formula & symmetry & case & method & remark & result & expt. \\
\hline
GaSb & I-4m2, tetragonal & at 1.5 GPa & MACE-MPA-0 (machine-learned potential) & - & volume 23 Å³/atom & - \\
GeSSe & P3m1 & -0.5% uniaxial strain along [1-100] & PBE+D3(BJ) & - & minimum optical phonon frequency ω$_{min}$ at the Γ point (imaginary modes negative) 137.9 cm-1 & - \\
Y$_2$Si$_3$O$_9$ & P6$_3$/mcm, hexagonal & constrained to the La$_2$Si$_3$O$_9$ lattice & DFT-LDA & - & harmonic mean of the directional hole effective masses 2.977 m_e & - \\
Mo3WTe8 & Imm2 & - & rev-vdW-DF2 & - & volume 25 Å³/atom & - \\
HfGeSi$_4$Sb$_8$ & I-4, tetragonal & - & GGA-PBEsol & - & volume 26 Å³/atom & - \\
ordered InP$_{0.5}$As$_{0.5}$ & Pmn2$_1$, orthorhombic & - & HSE06 hybrid DFT & - & theoretical bandgap 0.9 eV & - \\
cadmoselite (CdSe) & - & - & GGA-PBEsol & - & conduction-band effective mass 0.05 m_e & electron mass 0.13 m_e (wurtzite, 300 K) \\
WMo2 & Fmmm & - & GGA-PBE & - & volume 16 Å³/atom & - \\
SrFe2HfO6 & R32 & - & r2SCAN meta-GGA & - & largest on-site spin moment 4.135 μ_B & - \\
ordered AlSe$_{0.75}$S$_{0.25}$ & P3m1, trigonal & under uniaxial strain of +1% in the [11-20] direction, other dimensions fixed & PET-OMAD-S+D3(BJ) (machine-learned potential) & - & energy relative to the unstrained structure 0.530 meV atom⁻¹; uniaxial stress (tension positive) 0.819 GPa & - \\
MnTe & Fm-3m, cubic & - & DFT-LDA & not the ground state & net magnetic moment μ 1.9 Bohr magnetons per atom & - \\
ordered Mg$_{0.25}$Zn$_{0.75}$O & Amm2, orthorhombic & under uniaxial strain of -3.6% in the [010] direction & GGA-PBEsol & - & minimum optical phonon frequency ω$_{min}$ at the Γ point (imaginary modes negative) 76.09 cm-1 & - \\
TiPbS$_2$Se$_2$ & P3m1, trigonal & - & DFT-LDA & - & density of states within about 0.2 eV of the Fermi energy 0.320 states/eV per atom & - \\
ordered Sn$_{0.25}$Si$_{0.25}$Ge$_{0.5}$ & Pmm2, orthorhombic & ε$_{biax}$ = -3% in the (010) plane, all other strains zero & r2SCAN meta-GGA & - & energy relative to the unstrained structure 26.18 meV atom⁻¹; mean in-plane stress σ$_∥$ (positive = tensile) -5.760 GPa & - \\
Sr$_2$TiNbO$_6$ & P4/mmm, tetragonal & - & GGA-PBEsol & - & lattice constant a 3.963 Å; unit-cell parameter c 7.916 Å; density 5.502 g cm⁻³; ⟨d$_{NN}$⟩ 2.124 Å; smallest first-neighbour distance of oxygen 1.966 Å; maximum first-shell O–neighbour separation r$_{max}$ 1.992 Å & - \\
CSi$_5$N$_8$ & F-43m, cubic & - & HSE06 hybrid DFT & - & theoretical minimum direct band gap 3.355 eV & - \\